First-principles data

CaNiF6 (#163) by r2SCAN → magnetic moment 0.00 μB/atom
CuFeCr4Se8 (#216) by r2SCAN → average volume per atom 20.4 A^3/atom
Fe2Co (#139) by r2SCAN → magnetic moment 2.48 μB/atom
Li2BiO2I (#25) by r²SCAN+rVV10 → E_f -1.51 eV/atom
EuIr3P (#139) by r2SCAN → theoretical band gap E_g 0.00 eV
HfPdSi (#62) by r2SCAN → calculated density 10.81 g/cm³, E_compound − E_competing phases -82 meV/atom, cohesive energy per atom 6.02 eV/atom, Fermi-level density of states 0.06 per eV per atom
BaMg2Sb2 (#139) by HSE06 → theoretical smallest direct gap 1.20 eV
SrPd5Si3 (#63) by LDA → average volume per atom 16.6 A^3/atom